Simulation summary

Q: What does r²SCAN give for substitutional molybdenum on the bismuth site (Mo_{Bi}) (site 2 of 4) in Bi2Se (P-3m1, #164) (12.5% Mo doping)?
A: The spin polarization around the Fermi energy is 17.26 %.

Task: estimate the LDA result for the LaY(11-20) surface (P-6m2, #187) (10.7 Å slab).
Answer: electron work function 3.06 eV

Task: estimate the PBE result for the PdSSe(100) surface (Pca21, #29) (8.7 Å slab) (remark: doubtful: it includes the strain energy of another functional's geometry).
Answer: γ_surf 0.48 J m⁻²

Task: estimate the PBEsol result for the ordered ZnS0.75Se0.25(010) surface (Cm, #8) (3.8 Å slab).
Answer: γ_surf 0.37 J m⁻²

Task: estimate the PET-OMat-S (machine-learned potential) result for ordered In0.5Ga0.5B3Sb4 (Amm2, #38).
Answer: formation energy from the elements 0.39 eV per atom

Q: What does r²SCAN give for In2CO (R3m)?
A: The DOS near EF (about ±0.2 eV) is 0.190 states/eV per atom.

Q: What does AM05 give for Al2AsBi (P3m1, #156)?
A: The theoretical bandgap energy is 0.00 eV.

Task: estimate the LDA result for CdSn5O6 (Pmm2).
Answer: theoretical bandgap energy 0.00 eV

Task: estimate the r²SCAN result for the N2Na3O6P(010) surface (Imm2, #44) (10.5 Å slab).
Answer: ionization potential 5.60 eV

Task: estimate the revPBE result for a neutral missing titanium atom (V_{Ti}) (site 2 of 2) in ordered Ba0.5Sr0.5TiO3 (Cm, #8) (30-atom supercell, referenced to the pure elements) (remark: doubtful: it includes the strain energy of another functional's geometry).
Answer: energy of formation 14.16 eV

Q: What does PBEsol give for Ga6PAs5 (P3m1) (remark: doubtful)?
A: The direction-averaged optical dielectric constant is 14.17 and the mean long-wavelength refractive index is 3.764.

Q: What does LDA give for the (010) surface of FeB-type TiSi (Pnma) (9.1 Å film)?
A: The DOS near EF (about ±0.2 eV) is 0.595 states/eV per atom.

Task: estimate the PBE result for the Cu3Au-type MnPt3(111) surface (6.8 Å slab).
Answer: average nearest-neighbour interatomic distance 2.752 Å, slab thickness d between the centres of the outermost atoms 4.624 Å and shortest interatomic distance d_min 2.731 Å

Task: estimate the LDA result for substitutional tantalum on the hafnium site (Ta_{Hf}) (site 1 of 2) in ordered Hf0.75Zr0.25O2 (P-4m2, #115) (8.33% Ta doping).
Answer: theoretical largest eigenvalue gap in the neighborhood of the Fermi level 3.908 eV and theoretical gap between the highest occupied and lowest unoccupied levels 0.000 eV

Q: What does LDA give for substitutional chlorine on the selenium site (Cl_{Se}) in Cu3Se2 (P-421m, #113) (25% Cl doping)?
A: The DOS near EF (about ±0.4 eV) is 0.466 states/eV per atom.

Task: estimate the PW91 result for Au substituting for Pd in PdSe2 (Pa-3) (1 in 8).
Answer: DOS near EF (about ±0.4 eV) 0.549 states/eV per atom